Crystal & Space group & Functional & Total magnetic moment per atom [μB per atom] \\
\hline
rhombohedral Y$_{2}$CoZn$_{16}$ & R3m & r²SCAN & 0.00 \\
rhombohedral K$_{4}$Ce$_{3}$BiSe$_{8}$ & R$\bar{3}$m & r2SCAN+rVV10 & 0.06 \\
lithium cobalt arsenate & P2$_1$/m & r2SCAN+U & 0.00 \\
orthorhombic CsNpVO$_{6}$ & Imma & r²SCAN & 0.00 \\